bare (111) slab of bixbyite-phase In2O3, surface In atom (bonded to 5 O, and to S of the adsorbate; 1.2 Å below the adsorbate-free surface's top heavy atom) beside intact adsorbed EtSH, θ = 0.56 nm⁻² | r2SCAN on r2SCAN+rVV10 geometries (remark: at best metastable, as a reacted form is lower) | atoms-in-molecules (AIM) charge on In in the ground state: 1.87 e | Q_Bader of In (final state, incl. core-hole charge): 2.26 e
β-gallium oxide, magnesium atom occupying a gallium lattice site adjacent to an indium atom occupying a gallium lattice site, charge -1, on the Ga site with 6 O at 1.94 to 2.07 Å, atom: In with 6 O at 2.09 to 2.21 Å, part of the defect | r2SCAN | QTAIM atomic charge of In in the ground state: 1.97 e
fluorinated wurtzite ZnO(10-10), with 11.9 F per nm², In atom (in C2H6In; bonded to 2 C, and to O and F of the surface) of reacted InMe3 (split into C2H6In (on F and O) and CH3 (on Zn)), coverage 0.75 per nm² | r2SCAN on r2SCAN+rVV10 geometries (remark: the surface is metastable, as it has a lower form; other products may be lower) | atoms-in-molecules (AIM) charge on In in the ground state: 1.40 e | Q_Bader of In (final state, incl. core-hole charge): 1.80 e | adsorbate's uptake of Bader electrons in response to core ionisation (overstates the charge transfer): 0.21